{"compound": "am-InGaZnO₄", "system": "O atom (neighbours Ga at 1.92 Å (which has 5 O), Zn at 1.92 Å (3 O), Zn at 1.97 Å (4 O); 3.32 Å from the defect) at an O vacancy (charge 0; the missing O was bonded to 1 In, 1 Ga and 2 Zn; nearest metals Ga at 1.8 Å, In at 2.3 Å, Zn at 2.5 Å, Zn at 2.5 Å and Zn at 3.2 Å)", "method": "r2SCAN with a full core hole", "remark": "such values missed their lab check; a learned potential made the glass", "O K-edge NEXAFS onset shift referenced to the same atom without the defect [eV]": -0.03, "E_centroid(with defect) − E_centroid(without defect) for the same atom's O K-edge absorption [eV]": -0.16}